r2SCAN predicts that Sn5Ge3O8 [P4mm] (+1.5% biaxial strain in the (001) plane) has a hole mass (harmonic mean over directions) of 2.304 m_e.

r2SCAN gives ZnHgBe2TeSe3 [Cm, no. 8] a hole mass (harmonic mean over directions) of 0.340 m_e.

TASK gives VTlBr6 [F-43m, no. 216] (remark: doubtful) a hole mass (harmonic mean over directions) of 1.486 m_e.

r²SCAN+D3(BJ) gives AgC4N3 [Ima2] (+1.6% biaxial strain in the (010) plane, other dimensions held) (remark: doubtful) a hole mass (harmonic mean over directions) of 2.908 m_e.

LDA predicts that CoLiCs2C6N6 [Fm-3m, no. 225] has a hole mass (harmonic mean over directions) of 3.958 m_e.

MS1 gives C5H5N3O [P-1, no. 2] (remark: doubtful) a hole mass (harmonic mean over directions) of 2.155 m_e.

AM05 predicts that WZ AlAs has a hole mass (harmonic mean over directions) of 0.297 m_e.

AK13 predicts that AlGaBAs3 [Cm, no. 8] has a hole mass (harmonic mean over directions) of 0.234 m_e.

r2SCAN predicts that Ta2AgNaN4 [P1, no. 1] (under 2 GPa pressure) has a hole mass (harmonic mean over directions) of 1.349 m_e.

PBEsol gives Be4CdSSe4 [R3m, no. 160] a hole mass (harmonic mean over directions) of 0.494 m_e.

rev-vdW-DF2 gives YbCl2 [P-3m1, no. 164] (remark: 4f levels left out) a hole mass (harmonic mean over directions) of 1.483 m_e.

r2SCAN gives MoTa2O8 [Cmm2, no. 35] (applied [010]–[001] shear of +2.25%) (remark: doubtful: the cells may differ in a second way, such as a distortion that only some of them made, so their differences needn't come from the stated change) a hole mass (harmonic mean over directions) of 2.500 m_e and an energy relative to the unstrained cell of 0.685 meV/atom.

SCAN predicts that CaMgMo2N6 [P1] (+1% biaxial strain in the (010) plane) has a hole mass (harmonic mean over directions) of 1.082 m_e.

LDA predicts that C2F6Hg2O6S2 [P-1, no. 2] (under 6 GPa pressure) has a hole mass (harmonic mean over directions) of 4.994 m_e.

r2SCAN predicts that ferroelectric NbLiO3 has a hole mass (harmonic mean over directions) of 1.813 m_e.

rMS-RPBEl predicts that BaAs3 [P2_1/c, no. 14] (at the lattice parameters of BaP3) has a hole mass (harmonic mean over directions) of 0.924 m_e and a median energy of the optical transitions of 3.289 eV.

LDA gives C16H11IO [P1] a hole mass (harmonic mean over directions) of 2.376 m_e.

PBEsol predicts that CuGdSTe [R-3m, no. 166] (+0.5% [0001] uniaxial strain) has a hole mass (harmonic mean over directions) of 0.532 m_e, a largest spin moment on one atom of 6.749 μB, an energy relative to the unstrained cell of 0.076 meV/atom and a uniaxial stress, positive in tension of 0.288 GPa.

PBEsol+D3 predicts that Cu3Li3P2S8 [P1, no. 1] (remark: doubtful) has a hole mass (harmonic mean over directions) of 0.873 m_e.

r2SCAN gives CdPbSe2 [P6_3mc, no. 186] (-3% [11-20] uniaxial strain) a hole mass (harmonic mean over directions) of 0.348 m_e, an energy relative to the unstrained cell of 3.012 meV/atom and a uniaxial stress, positive in tension of -1.029 GPa.

SCAN+rVV10 gives SrNiYTaO6 [F-43m] a hole mass (harmonic mean over directions) of 0.715 m_e and a largest spin moment on one atom of 1.672 μB.

PBEsol predicts that LiRb2NF6 [Fm-3m, no. 225] (remark: doubtful) has a hole mass (harmonic mean over directions) of 3.853 m_e.

r2SCAN gives CdAlBSnO6 [R3, no. 146] (remark: doubtful) a hole mass (harmonic mean over directions) of 4.125 m_e.

PBEsol gives Li2CsI3 [P-4m2, no. 115] (remark: doubtful) a hole mass (harmonic mean over directions) of 1.302 m_e.